Crystal & Symmetry & System & Method & Remark & Result \\
\hline
amorphous Ga-Zn-O with Ga:Zn = 1:5 & - & O atom (neighbours Ga at 1.87 Å (which has 4 O), Zn at 2.00 Å (4 O), Zn at 2.06 Å (3 O), Zn at 2.08 Å (4 O)), defect-free quenched configuration #1, spectral broadening 1 eV, measured ZnO peak used as the energy calibration standard & r2SCAN with half a core hole & not checked against measurements; a learned potential made the glass & absorption cross-section at the only O K-edge peak 1.40 Mb \\
amorphous InGaZnO4 & - & reaction Ga-O + HBr → Ga-Br + H-O of one molecule with one Ga-O bond, at one 1.84 Å bond picked as typical, with the attacked Ga bonded to 4 O, and the leaving O to 2 Ga and 1 Zn at angles of 118° and 122° to the bond, before the molecule comes & r2SCAN+rVV10 & a learned potential made the glass & Bader charge on Ga at the site of attack 1.86 e; q$_{Bader}$(leaving O) -1.28 e \\
A-type La$_{2}$O$_{3}$ & - & Si-Sr pair ($\mathrm{Si_{La}}$–$\mathrm{Sr_{La}}$), charge +1, spin 1/2, about C1 symmetry, nucleus: La with 7 O at 2.34 to 2.77 Å, 2.77 Å from the atom with the most spin & HSE06 & a lower, rearranged state exists; the isotropic part lacks core polarization & ¹³⁹La isotropic hyperfine coupling constant -13.1 MHz; anisotropic HF constant b of ¹³⁹La (defined by A∥ = a + 2b) -0.93 MHz \\
polar orthorhombic (Pca21) HfO2 with Mg on 6.25% of the cation sites and Mo on 6.25% of the cation sites & - & stress-free, one quasi-random Hf28Mg2Mo2O64 cell & r2SCAN+rVV10 & - & crystal volume per cation-sublattice site 32.84 Å³; average polar anion displacement relative to the fluorite structure 0.276 Å \\
non-polar orthorhombic (Pbcn) HfO2 with La on 12.5% of the cation sites and compensating vacancies on 3.12% of the O sites, with the dopants filling adjacent cation planes in turn, normal to the polar phase's c axis & - & fully relaxed Hf$_{28}$La$_{4}$O$_{62}$ supercell & r2SCAN+rVV10 & - & crystal volume per cation-sublattice site 36.50 Å³ \\
a free-standing (100) film of 6 cation layers cut from cubic (fluorite, Fm-3m) CeO2 & - & with 1 × (3 O replaced by 2 N) on each face per 29 Å² cell & r2SCAN+rVV10 & not checked against measurements & mean cation–anion bond length in cation layer 1 (numbered from the surface, average of the two faces) 2.200 Å; mean cation–anion bond length in cation layer 2 (numbered from the surface, average of the two faces) 2.366 Å; mean cation–anion bond length in cation layer 3 (numbered from the surface, average of the two faces) 2.349 Å \\
unfunctionalized RuAl(110) & - & ordered monolayer of the thiol C6HF5S (R-SH → RS* + ½ H2, R = pentafluorophenyl), 3.99 molecules per square nanometre, with 2 in the computational cell & rev-vdW-DF2 & not checked against measurements; r2SCAN+rVV10's magnetism here may be an artefact; a packing with broken molecules is lower, so the layer may not last & ΔE$_{rxn}$ per molecule (vs uncoated surface + gas, negative if favourable) -2.17 eV; area-normalized reaction energy with respect to the uncoated substrate and the vapor (negative values favorable) -8.7 eV/nm² \\
amorphous In-Ga-O with In:Ga = 1:5 & - & Ga atom (bonded to 5 O; 2.79 Å from the defect) at interstitial H (charge -1; as a hydroxyl; nearest metals Ga at 2.3 Å, Ga at 2.8 Å, Ga at 2.8 Å, Ga at 2.8 Å and Ga at 3.2 Å) & LAK on r2SCAN geometries & such values missed their lab check; a learned potential made the glass; the structure isn't a minimum in HSE06; metals trap two of the electrons, and in HSE06 such forms are almost never as stable as charge +1 & ⁷¹Ga quadrupole coupling constant (C_Q) -10.2 MHz \\
clean Ge(001)-2×1 & - & band of the Si-H stretch of SiH2 bonded to C and Ge (2 modes per cell) at the reacting site after the step SiH3CH3(g) → SiH2CH3* + H* (at the two atoms of one dimer (bare Ge and bare Ge)), 2.6 nm² cell & r2SCAN+rVV10 & the product may have lower forms & bond length averaged over the stretching bonds 1.488 Å; bond-projected interatomic force constant in Cartesian coordinates 16.3 eV/Å² \\
wurtzite AlN & P6$_{3}$mc, #186 & C-Mg pair ($\mathrm{C_{N}}$–$\mathrm{Mg_{Al}}$), charge 0, spin 1, about Cs symmetry, nucleus: Al with 3 N at 1.85 to 1.88 Å and 1 C at 2.01 Å, 2.01 Å from the atom with the most spin, mean of 2 alike & HSE06 & the ground state is unsure & ²⁷Al C$_{Q}$ 9.52 MHz; asymmetry parameter η 0.49; local spin population from Voronoi analysis 0.060 electrons; N$_{p}$↑ − N$_{p}$↓ in the atom's PAW sphere 0.024 electrons; integrated d spin density inside the atomic PAW sphere 0.018 electrons \\
zinc-blende GaAs & F-43m & Li on Ga's site, charge -2, Td symmetry, local vibrational mode: the only one, 3-fold degenerate & r²SCAN & - & mode kinetic energy fraction on the defect Li 0.93 \\
clean Pd(111) & - & ordered monolayer of the carboxylic acid C5H10O2 (R-COOH → RCOO* + ½ H2, R = butyl), 4.36 molecules per square nanometre, with 2 in the computational cell & rev-vdW-DF2 & this kind of calculation missed its lab check; r2SCAN+rVV10's magnetism here may be an artefact & film thickness from the topmost atom of the uncoated substrate to the topmost atom of the monolayer, ignoring hydrogen 6.1 Å \\
the reaction Rh(EtCp)(cod)* → Rh(EtCp)* + cod* on Rh(211) precovered with 1.1 (EtCp) per nm² & - & 1.78 nm² cell, cod: 1,5-cyclooctadiene & optB88-vdW//rev-vdW-DF2 & the same calculation in rev-vdW-DF2 missed its lab check on clean surfaces' barriers; DFT didn't follow the whole path & transition-state energy relative to the gas-phase reactant -2.47 eV \\
monoclinic HfO$_{2}$ & P2$_{1}$/c, #14 & Ba-Sn pair ($\mathrm{Ba_{Hf}}$–$\mathrm{Sn_{Hf}}$), charge -1, spin 1/2, about C1 symmetry, nucleus: Hf with 7 O at 1.98 to 2.34 Å, 2.23 Å from the atom with the most spin & PBEsol on HSE06 geometries & - & local spin population from Voronoi analysis -0.009 electrons \\
As$_{2}$Se$_{3}$ (amorphous) & - & one H2 molecule, bottleneck geometry for a single cell: centre to nearest atom of the empty glass 2.39 Å, shortest guest–glass separation H···Se 2.46 Å & rev-vdW-DF2 on r2SCAN+rVV10 geometries & not checked against measurements; a learned potential made the glass; a lower path may be missing; the top is approximate, as no saddle converged & activation energy of permeability (peak of the lowest-barrier path across the glass, gas-phase reference) 0.45 eV; percolation barrier for diffusion through the glass, measured from the deepest site 0.56 eV \\
O interstitial near the amorphous Al$_{2}$O$_{3}$/amorphous InGaZn$_{4}$O$_{7}$ interface & - & 6.4 Å inside a-InGaZn$_{4}$O$_{7}$ from interface 2, In coordination number 3 (q = 0) and 3 (q = -2) & HSE06 & one site in one model; the glass itself may hold the carrier; includes a wider rearrangement of the stack; the defect moves or rebonds away from this site; not converged with the cell's size; its depth differs with its charge; this method missed its lab check & Fermi level above the amorphous InGaZn$_{4}$O$_{7}$ VBM at which charge states 0 and -2 have equal formation energy 1.89 eV; (0/-2) charge transition level below the CBM of amorphous InGaZn$_{4}$O$_{7}$ 0.58 eV; Fermi level above the amorphous Al$_{2}$O$_{3}$ VBM at which charge states 0 and -2 have equal formation energy 2.06 eV; (0/-2) charge transition level below the CBM of amorphous Al$_{2}$O$_{3}$ 3.38 eV \\
one S guest atom on free-standing monolayer 1H-WSe$_{2}$ with a top-and-bottom pair of V_Se (closest possible) & - & at its landing site & r2SCAN+rVV10 & - & distance along the surface normal from the sheet mid-plane 1.64 Å; net atomic charge of S from Bader analysis -0.77 e; local moment of S in the PAW sphere 0.00 μB; shortest distance between the guest S and the W atoms of the sheet 2.37 Å; max. atomic displacement (sheet) 0.16 Å; total magnetic moment 0.00 μB \\
ZrO2 & Pca21 & Re on Zr's site & DD-RSH-CAM & a further charge may be stable & lower end of the stable charge-state range -5 e \\
amorphous In-Ga-Zn oxide (In:Ga:Zn = 1:3:2) & - & O atom (bonded to 1 In, 1 Ga and 1 Zn; 3.77 Å from the defect) at an O vacancy with one H 3.6 Å away (charge -1; as H on metal; the missing O was bonded to 1 Ga and 3 Zn; the metals nearest to the vacant site are Zn at 1.2 Å, Ga at 1.6 Å, Zn at 2.4 Å, Ga at 3.0 Å and Ga at 3.5 Å) & r²SCAN & not checked against measurements; a learned potential made the glass; metals trap two of the electrons, and in HSE06 such forms are almost never as stable as charge +1; without the cell's charged background, about 0.2 eV higher per unit of positive charge; with the core hole its sign may differ & initial-state O 1s core-level binding energy shift relative to the O average in the defect-free film -0.20 eV; O 1s BE shift (initial state only, same atom, defective minus pristine) 0.14 eV \\
the reaction MoOCl3* → MoCl3* + O* on Mo(110) precovered with 8.0 Cl per nm² & - & 1.12 nm² cell & harmonic transition-state theory on RPBE//rev-vdW-DF2 & the layer rearranges into a higher form than its reference, and a lower one may exist; may be too fast, as any rise to the separated fragments isn't counted; the reactant is unbound in this method, so this means little & log₁₀ of the forward rate constant k$_{f}$ (s⁻¹) at 200 °C 5.3; log₁₀ of the forward rate constant k$_{f}$ (s⁻¹) at 300 °C 6.6; log₁₀ of the forward rate constant k$_{f}$ (s⁻¹) at 400 °C 7.6 \\
the aqueous cleavage of the Ge-Ge bond of GeH(GeH3)(OH)-GeH3 (a cluster model of germanium) by water (helped by H3PO4) & - & 3 further explicit waters, etchant at 1 mol/L, direct path with no adduct & r2SCAN-D4/SMD//B3LYP-D4 & this method missed its lab check; in ωB97M-V/SMD it lies below a neighboring minimum, so is no barrier from that side & TS2 free energy referenced to the free reactants (H-transfer step, T = 25 °C) 126.4 kJ mol⁻¹ \\
alpha-cristobalite SiO$_{2}$ (101) surface carrying 4.9 × 10¹⁴ single silanols/cm² & - & band of the O-H stretch of weakly hydrogen-bonded OH bonded to Si (the lower in wavenumber of 2 such; 3 modes per cell) at the reacting site before the step O-SiMe3* + BCl3 → O-BCl2* + SiMe3Cl (earlier: SiMe3(NMe2) binds at O-H and loses NMe2 as HNMe2), cell area 1.6 nm² & PBEsol & not checked against measurements & IR intensity per cell with the field normal to the surface 39 km/mol \\
amorphous Ru$_{54}$W$_{36}$N$_{10}$ (a-Ru$_{54}$W$_{36}$N$_{10}$) & - & simulated melt quench, clamped nuclei & PBEsol + Kubo-Greenwood & the same calculation in r2SCAN missed its lab check on glasses; not fully relaxed; a learned potential made the glass & ρ$_{res}$ 126 μΩ-cm \\
Si2N2O & - & recoiling Si atom, sinoite structure, axes c < b < a, bonded to 3 N and 1 O, 200-atom cell at 0 K, kicked along [-0.32 1 -0.84], 36° from pointing at a bonded neighbour, on a line that passes 1.0 Å from the O atom 3.6 Å ahead, one trajectory after a recoil of 61.6 eV & r2SCAN molecular dynamics & - & PKA kinetic energy at t = 36.97 fs 7.47 eV; PKA kinetic energy at t = 54.35 fs 1.71 eV; PKA kinetic energy at t = 81.57 fs 0.65 eV; PKA kinetic energy at t = 122.37 fs 1.27 eV; PKA kinetic energy at t = 183.96 fs 0.59 eV; PKA kinetic energy at t = 275.04 fs 0.32 eV \\
0.25 ML O(hcp)-(2×2)/Ru(0001) + 15.9 F(ads) per nm² & - & reaction HF(g) → F(surface) + 1/2 H2(g), 1.01 nm² surface cell & r2SCAN+rVV10 & this method missed its lab check; a rebuilt layer, which a real surface needn't reach & ΔE$_{r}$ averaged over coverage from 0 to this value 0.16 eV \\
carbon interstitial (C_i) in the vicinity of the SiO$_{2}$–4H-SiC(1-100) interface & - & in a-SiO$_{2}$, 1.2 Å from interface 2, nearest neighbours 1 C + 3 Si (q = +2) and 4 Si (q = -2) & HSE06 & one site in one model; the defect moves or rebonds away from this site & total spin moment in charge state -2 0.00 μB; shortest interatomic distance from the C atom to a bonded neighbour, Si, charge state -2 1.842 Å; net atomic charge on the C atom from IAO population analysis, charge state -2 -1.10 e \\
N diffusion along the coincidence interface of Ru(0001) with N-terminated WC-type TaN(0001) & - & commensurate 16:13 interface supercell, rotated 13.9°, TaN strained 2.2%/2.2% & RPBE & the same calculation in r2SCAN missed its lab check; an idealized interface; some host atoms leave their sites in the lowest form & energy of the N interstitial relative to the lowest-energy N configuration there 0.37 eV \\
(0001) face of wurtzite-structure ZnO after hydroxylation, carrying 5.6 OH bridges per nm² & - & surface Zn atom (bonded to 4 O, and to N of the adsorbate; 1.1 Å below the adsorbate-free surface's top heavy atom) beside the adsorbed product of the step O-H* + Sn(iPr)(NMe2)3 → O-Sn(iPr)(NMe2)2* + HNMe2, surface coverage 0.92 nm⁻² & r2SCAN ΔSCF on r2SCAN+rVV10 geometries & its lab check passed, but had no case like this; the slab has an unscreened polarization field; the product may have lower forms & Zn 2p3/2 core-level shift from the substrate line (final-state part only) 0.08 eV \\
GaAlSb$_{2}$ & P-4m2, #115 & Re replacing Al ($\mathrm{Re_{Al}}$), atomically ordered alloy, each species in equilibrium with its pure elemental phase & r2SCAN+rVV10 with HSE06 band edges & not checked against measurements & formation energy ΔE$_{f}$ with the Fermi level at the center of the bandgap 3.63 eV; preferred defect charge q with the electron chemical potential at mid-gap 0.00 e \\
diffusion of the pair of substitutional Cl and a vacancy on Ni sites along the Σ5 (210)[001] symmetric tilt grain boundary in CsCl-type NiAl & - & - & r²SCAN & not checked against measurements; a lower path may exist & migration energy along [001] 1.63 eV; migration energy along [1-20] 2.82 eV; excess migration barrier over bulk for the easiest direction -1.40 eV; migration barrier in the easiest direction minus the bulk's, plus the segregation energy -3.19 eV \\
Ga$_{3}$AlP$_{4}$ & P-43m, #215 & Nb replacing Ga ($\mathrm{Nb_{Ga}}$), ordered phase of the alloy & DD-RSH-CAM & - & PL band width W(300 K) for electron capture by the +1 state 0.22 eV \\
the reaction ScCl3* → ScCl2* + Cl* on Al/Sc-terminated Al3Sc(111) precovered with 5.2 C2H5 per nm² & - & 1.16 nm² cell & rev-vdW-DF2 & this method missed its lab check on clean surfaces' barriers; the saddle has no imaginary mode on a rigid slab; the layer rearranges into a higher form than its reference, and a lower one may exist; getting through the layer probably has a higher barrier; it binds differently on the clean surface & transition-state destabilisation relative to the clean surface, both energies referenced to the gas (positive = less stable) 1.66 eV \\